Calculated properties

formula	symmetry	system	experiment	functional	remark	result
TaWTi2C4	P3m1	-	-	PET-OMat-S (machine-learned potential)	-	formation energy from the elements -0.22 eV per atom
Mg$_{2}$GeSiN$_{4}$	I$\bar{4}$	-	-	evGW@r2SCAN	-	calculated electronic band gap 5.28 eV
In$_{3}$CdSr$_{2}$	Cm	-	-	PET-OMat-S (machine-learned potential)	-	compression modulus 33 GPa
SnTl$_{2}$Te	I$\bar{4}$2d	-	-	PBEsol	-	V/N 38.3 Å^3/atom
Sc2GeTe	R3m	-	-	PET-MAD-S 1.6 (machine-learned potential)	-	compression modulus 62 GPa
Ga$_{2}$Al$_{3}$NPAs$_{3}$	Cm	-	-	GFN1-xTB (tight binding)	-	Voigt–Reuss–Hill shear modulus 32.94 GPa; Hill Young's modulus E$_{H}$ 84.81 GPa; ω$_{max}$(Γ) of the simulation cell 484.4 cm⁻¹; energy relative to the composition-weighted average of Ga$_{5}$NPAs$_{3}$ and Al$_{5}$NPAs$_{3}$ in their Cm forms -15.84 meV/atom; ν$_{VRH}$ 0.287; Vickers hardness H$_{V}$ from an empirical formula 4.974 GPa
Ga$_{3}$InNAs$_{3}$	Pm	-	-	OFR2	-	electronic density of states near the Fermi level (within about 0.2 eV) 0.044 states/eV per atom
Al$_{3}$Ag	Cmcm	-	-	r2SCAN	-	length of lattice vector a 8.017 Å; b lattice parameter 8.040 Å; length of lattice vector c 4.055 Å; ρ 4.799 g/cm³; ⟨d$_{NN}$⟩ 2.799 Å
AuK$_{3}$SeS	R3c	-	-	LDA	doubtful: it includes the strain energy of another functional's geometry	formation energy from the elements -0.98 eV per atom
HfZrCr2Mo2	Imm2	-	-	HSE06	-	isotropic aggregate V$_{P}$ 5.506 km s⁻¹; polycrystalline transverse sound velocity 2.598 km s⁻¹; Debye temperature from elastic constants 343.5 K
CaMo2O4	Cmcm	-	-	PBEsol	-	electronic density of states near the Fermi level (within about 0.4 eV) 0.290 states/eV per atom
Ga$_{4}$InCuO$_{8}$	F$\bar{4}$3m	-	-	r2SCAN	-	formation energy from the elements -1.81 eV per atom
Hf$_{3}$STe$_{5}$	P3m1	-	-	rVV10	-	V/N 29.9 Å^3/atom
PdTi$_{2}$B$_{2}$	Cmmm	-	-	r2SCAN	-	electronic density of states near the Fermi level (within about 0.2 eV) 0.522 states/eV per atom
SnSi$_{4}$C	Imm2	-	-	HSE06	-	compression modulus 106 GPa
PtPdW	Cmcm	-	-	r2SCAN-L	-	electronic density of states near the Fermi level (within about 0.2 eV) 0.648 states/eV per atom
Fe$_{2}$CaSi$_{2}$	I4/mmm	-	-	PBEsol+SOC	-	electronic density of states near the Fermi level (within about 0.2 eV) 0.862 states/eV per atom; largest local spin magnetic moment μ$_{spin}$ 1.479 Bohr magnetons; magnitude of the largest atomic orbital magnetic moment 0.044 Bohr magnetons
BiIn$_{2}$SbSe$_{4}$	P2/m	+1.6% biaxial strain parallel to (001)	-	PET-OMAD-S (machine-learned potential)	without LO-TO splitting	highest phonon wavenumber at q = 0 (without LO–TO splitting) 147 cm⁻¹
LiMgHgSb	F-43m	-	-	PBEsol	-	minimum optical phonon frequency ω$_{min}$ at the Γ point (imaginary modes negative) 68.22 cm⁻¹
AuHfTi	P4/nmm	-	-	r2SCAN	-	V/N 18.8 Å^3/atom
Zn$_{2}$Ti$_{2}$C	R$\bar{3}$m	-	-	HSE06	-	electronic density of states near the Fermi level (within about 0.2 eV) 0.329 states/eV per atom
Ag$_{2}$LaSrGe$_{2}$	P$\bar{3}$m1	-	-	HSE06	doubtful: it relaxed to a cell whose proportions differ from the given one's by over 8%	elastic stiffness constant C$_{33}$ 60.60 GPa; elastic stiffness constant C$_{44}$ 30.66 GPa; ν$_{VRH}$ 0.256; isotropic aggregate V$_{P}$ 3.885 km s⁻¹; polycrystalline transverse sound velocity 2.224 km s⁻¹; Debye temperature from elastic constants 252.1 K
Zn$_{3}$CdO$_{4}$	R3m	-	-	Hartree-Fock	-	V/N 13.2 Å^3/atom
stannite ZnCu$_{2}$GeS$_{4}$	I$\bar{4}$2m	-	band gap 2.25 eV (stannite, 300 K, direct)	r2SCANh	-	calculated lowest direct band-gap energy E$_{dir}$ 1.538 eV